Boltzmann equation in r2SCAN run on trigonal AlSiO3 (P-31m, no. 162) finished: wave-like tunneling fraction of the lattice thermal conductivity at 300 K from the Boltzmann transport equation with r2SCAN = 1.02 %, ratio of κL in the most conductive direction to that in the least conductive at 300 K (Boltzmann transport, r²SCAN) = 1.50, κ_lat along the lowest-conductivity axis (T = 300 K, r²SCAN) = 45.7 W m⁻¹ K⁻¹, average frequency-normalised phonon linewidth at 300 K (Boltzmann transport, r2SCAN) = 0.54 %, average lattice thermal conductivity at 300 K from the Boltzmann transport equation with r2SCAN = 61.02 W m⁻¹ K⁻¹
r2SCAN run on FeBe3 (Pm-3m), (111) surface finished: work function = 5.12 eV
r2SCAN+rVV10 run on hexagonal LiZnSb (lithium zinc antimonide) (P6_3mc, no. 186) finished: LTC in the direction of easiest heat flow at 300 K from the phonon Boltzmann equation at the r2SCAN level = 2.69 W m⁻¹ K⁻¹
TASK run on triclinic InSe3 (P1, no. 1) finished: calculated min. direct gap minus Eg (TASK mGGA) = 0.07 eV
r2SCAN's bands fitted to HSE06's (with spin-orbit coupling) run on hexagonal Ba3SbBO3 (P6_3/mmc, no. 194) finished: band gap used in the calculation (HSE06 with spin-orbit coupling) = 2.29 eV
DD-r2SCANH with spin-orbit coupling run on cubic SrSc2O4 (strontium scandate) (Fd-3m, no. 227) finished: DD-r2SCANH minimum direct gap minus fundamental gap = 0.41 eV
r2SCAN+U run on cubic TiV2O4 (311) (Fd-3m, no. 227) finished: γ_surf = 1.62 J/m^2
r2SCAN+rVV10 run on CaCdF4 (P4/mmm) finished: shear modulus of elasticity = 40 GPa, Young's modulus E = 106 GPa
r2SCAN run on CrGa2 (P4/mmm) finished: V/N = 17.1 Å^3/atom
r2SCAN run on monoclinic SrWN3 (C2/m, no. 12) finished: formation energy from the elements = -0.80 eV/atom
r2SCAN run on orthorhombic SrNb2O6 (strontium metaniobate) (C222_1, no. 20) finished: net magnetization = 0.00 Bohr magnetons per atom
G0W0 from r2SCAN run on orthorhombic HfNiAu (Pnma, no. 62), start: r²SCAN finished: G0W0 electron lifetime at 2 eV = 6.7 fs, electron IMFP at 2 eV (G0W0) = 1.7 nm, inelastic lifetime τ of 2 eV holes in the G0W0 approximation = 5.6 fs, hole IMFP at 2 eV (G0W0) = 0.6 nm, electron IMFP at 5 eV (G0W0) = 0.5 nm